Simulation summary

Crystal & Space group & System & Theory & Lattice thermal conductivity κ$_{L}$ [W/(m K)] & Isotopically pure lattice thermal conductivity [W/(m K)] & κ$_{ph}$ with boundary scattering for 100 nm grains [W/(m K)] & Lattice heat diffusivity [mm²/s] & Isochoric volumetric heat capacity [MJ/(m³ K)] & Mode-heat-capacity-weighted average anharmonic linewidth as a percentage of frequency \\
\hline
MgSc2S4 & Fd-3m & at 600 K & r²SCAN & 4.9 & 4.9 & 3.2 & 2.6 & 1.86 & 2.6 \\
tetragonal Mg$_{4}$MnTe$_{5}$ & I$\bar{4}$ & T = 300 K & r2SCAN+rVV10 & 11 & 12 & 4.4 & 9.4 & 1.19 & 1.0 \\